First-principles data

The reaction O-H* + MoF6 → O-MoF5* + HF at a full inhibitor layer of butylphosphonic acid (bound by BuPO3H2 + OH* → PC4H10O3* + H2O; 5.4 per nm²) on amorphous Al2O3 with 7.2 OH per nm² (1.11 nm² cell) was studied in rev-vdW-DF2//r²SCAN+rVV10 (remark: not checked against measurements; from a constrained structure, not a true saddle; one patch of a glass that a learned potential made; the reference layer relaxed to a lower form; the slab has a lower form), where its ΔE_TS = E_TS(with inhibitor) − E_TS(without inhibitor), best site on each surface equals 5.49 eV.

The reaction Ru(EtCp)2 → C14H17Ru* + H* (by C-H scission, on the surface's metal atoms; Ru(EtCp)2 = bis(ethylcyclopentadienyl)ruthenium) at a full inhibitor layer of (dimethylamino)trimethylsilane (bound by SiMe3(NMe2) + H* → SiC3H9* + C2H7N; 2.5 per nm²), less one molecule per cell, on amorphous RuO₂ film on Ru(0001) bearing 3.8 OH/nm² (model of the native oxide on Ru) (cell footprint 1.57 nm²) was studied in r²SCAN+rVV10 (remark: not checked against measurements; from a constrained structure, not a true saddle; one patch of a glass that a learned potential made), where its ΔE_TS = E_TS(with inhibitor) − E_TS(without inhibitor), best site on each surface equals 0.32 eV.

The reaction MoCl5 → MoCl4* + Cl* at a full inhibitor layer of butylsilane (bound by SiH3(nBu) → SiC4H11* + ½ H2; 4.7 per nm²) on clean W(110) (cell footprint 1.48 nm²) was studied in rev-vdW-DF2//r²SCAN+rVV10 (remark: not checked against measurements; other bonds change too; the inhibitors move aside, over an unknown barrier; the top is only an upper limit; the top may be a constrained point on the way into the layer), where its ΔE_TS = E_TS(with inhibitor) − E_TS(without inhibitor), best site on each surface equals 6.16 eV.

Within r²SCAN+rVV10, the reaction MoCl5 → MoCl4* + Cl* at a full inhibitor layer of 3-hexyne (bound by hexyne + H* → C6H11*; 2.7 per nm²), less one molecule per cell, on amorphous MoO₃ with an OH density of 4.1 nm⁻², as a model of native Mo oxide (cell footprint 1.46 nm²) (remark: not checked against measurements; one patch of a glass that a learned potential made; the top may be a constrained point on the way into the layer) is found to have a ΔE_TS = E_TS(with inhibitor) − E_TS(without inhibitor), best site on each surface of 0.23 eV.